DFT results

* reaction Ni(Me-amd)* → Ni* + Me-amd* on Ni/Si-terminated NiSi(111), Me-amd: N,N'-dimethylacetamidinate: rev-vdW-DF2 stretched Ni-N bond length in the TS geometry (bond breaking) 2.04 angstrom, TS imaginary mode frequency with a frozen slab (absolute value) 18 cm-1, net charge on the adsorbate at the saddle point (Bader partitioning) -0.73 e, zero-point energy contribution to the forward activation barrier -0.02 eV
* reaction Ni(tmeda)* → Ni* + tmeda* on Ni-terminated δ-Ni2Si(100) (axes b < a < c), tmeda: tetramethylethylenediamine: rev-vdW-DF2 stretched Ni-N bond length in the TS geometry (bond breaking) 3.72 angstrom, TS imaginary mode frequency with a frozen slab (absolute value) 65 cm-1, net charge on the adsorbate at the saddle point (Bader partitioning) -0.06 e, zero-point energy contribution to the forward activation barrier -0.07 eV